Computed values

formula, case, method, remark, "reaction energy to the adsorbed products, relative to the separated reactants [eV]", reaction energy from the separated reactants to the separated products [eV]
hydroxylated m-ZrO2(-111) surface (4.5 bridging OH/nm²), "reaction O-H* + Zr(NMe2)4 → O-Zr(NMe2)3* + HNMe2 (Zr(NMe2)4 = tetrakis(dimethylamido)zirconium) at a full inhibitor layer of (dimethylamino)trimethylsilane (bound by SiMe3(NMe2) + H* → SiC3H9* + C2H7N; 3.0 per nm²), surface cell area 1.33 nm²", optB88-vdW//r2SCAN+rVV10, not checked against measurements, 2.60, 1.41